{"compound": "hydroxylated m-HfO2(-111) (2.3 terminal OH/nm², 2.3 bridging OH/nm²)", "system": "reaction O-H* + Ru(EtCp)2 → O-Ru(EtCp)* + EtCpH (Ru(EtCp)2 = bis(ethylcyclopentadienyl)ruthenium) at a full inhibitor layer of (dimethylamino)trimethylsilane (bound by SiMe3(NMe2) + H* → SiC3H9* + C2H7N; 3.1 per nm²), less one molecule per cell,, supercell area of 1.31 nm²", "method": "ωB97M-V//r2SCAN+rVV10", "remark": "not checked against measurements; the reference layer relaxed to a lower form", "apparent activation energy relative to the separated reactants [eV]": 1.58, "ETS − EIS, with the adsorbed state as initial state (IS) [eV]": 2.50, "change in transition-state energy due to the inhibitor (inhibited − uninhibited, most favorable site on each) [eV]": 0.30, "energy of the adsorbed products relative to the separated reactants [eV]": 1.54, "reaction energy from the separated reactants to the separated products [eV]": 2.10}
{"compound": "bare tungsten(110)", "system": "reaction MoO2(acac)2 → C10H13MoO6* + H* (by C-H scission; MoO2(acac)2 = bis(acetylacetonato)dioxomolybdenum) at a full inhibitor layer of (dimethylamino)trimethylsilane (bound by SiMe3(NMe2) → SiC5H14N* + ½ H2; 2.0 per nm²), less one molecule per cell,, supercell area of 1.48 nm²", "method": "r2SCAN+rVV10", "remark": "not checked against measurements", "apparent activation energy relative to the separated reactants [eV]": -5.33, "ETS − EIS, with the adsorbed state as initial state (IS) [eV]": 0.27, "change in transition-state energy due to the inhibitor (inhibited − uninhibited, most favorable site on each) [eV]": 0.98, "energy of the adsorbed products relative to the separated reactants [eV]": -6.30}
{"compound": "bare copper(111)", "system": "reaction Ru(tmm)(CO)3 → Ru(CO)3* + tmm* (Ru(tmm)(CO)3 = tricarbonyl(trimethylenemethane)ruthenium) at a full inhibitor layer of 1,2,4-triazole (bound by triazole → C2H2N3* + ½ H2; 5.4 per nm²), supercell area of 1.48 nm²", "method": "rev-vdW-DF2//r2SCAN+rVV10", "remark": "not checked against measurements; a lower path may exist; from a constrained structure, not a true saddle; the inhibitors move aside, over an unknown barrier", "apparent activation energy relative to the separated reactants [eV]": 1.90, "ETS − EIS, with the adsorbed state as initial state (IS) [eV]": 2.31, "change in transition-state energy due to the inhibitor (inhibited − uninhibited, most favorable site on each) [eV]": 1.90}
{"compound": "TiN(100) (clean surface)", "system": "reaction RuO4 → RuO3* + O* at a full inhibitor layer of 1-hexyne (bound by BuCCH → C6H9* + ½ H2; 5.6 per nm²), less one molecule per cell,, supercell area of 1.78 nm²", "method": "rev-vdW-DF2//r2SCAN+rVV10", "remark": "not checked against measurements; a surface atom is drawn up, over an unknown barrier; its electronic state is in doubt; the inhibitors move aside, over an unknown barrier; the top may be a constrained point on the way into the layer; the top of the way in, as none of the reaction's own was located", "apparent activation energy relative to the separated reactants [eV]": -0.47, "change in transition-state energy due to the inhibitor (inhibited − uninhibited, most favorable site on each) [eV]": 5.15}
{"compound": "amorphous SiO2 surface with an OH density of 4.1 nm⁻²", "system": "reaction O-H* + Ir(MeCp)(chd) → O-Ir(MeCp)(chd·H)* (Ir(MeCp)(chd) = (1,3-cyclohexadiene)(methylcyclopentadienyl)iridium) at a full inhibitor layer of (dimethylamino)trimethylsilane (bound by SiMe3(NMe2) + H* → SiC3H9* + C2H7N; 2.8 per nm²), supercell area of 1.45 nm²", "method": "r2SCAN+rVV10", "remark": "not checked against measurements; from a constrained structure, not a true saddle; one patch of a glass that a learned potential made; the slab has a lower form", "apparent activation energy relative to the separated reactants [eV]": 4.93, "ETS − EIS, with the adsorbed state as initial state (IS) [eV]": 5.56, "change in transition-state energy due to the inhibitor (inhibited − uninhibited, most favorable site on each) [eV]": 5.00}
{"compound": "bare ruthenium(0001)", "system": "reaction Ru(tmm)(CO)3 → C7H5O3Ru* + H* (by C-H scission; Ru(tmm)(CO)3 = tricarbonyl(trimethylenemethane)ruthenium) at a full inhibitor layer of octylphosphonic acid (bound by OctPO3H2 → PC8H18O3* + ½ H2; 5.7 per nm²), supercell area of 1.57 nm²", "method": "r2SCAN+rVV10", "remark": "not checked against measurements; an inhibitor lifts off the surface, over an unknown barrier; from a constrained structure, not a true saddle; includes a rearrangement of the surface; the inhibitors move aside, over an unknown barrier", "apparent activation energy relative to the separated reactants [eV]": 8.15, "ETS − EIS, with the adsorbed state as initial state (IS) [eV]": 8.48, "change in transition-state energy due to the inhibitor (inhibited − uninhibited, most favorable site on each) [eV]": 11.78}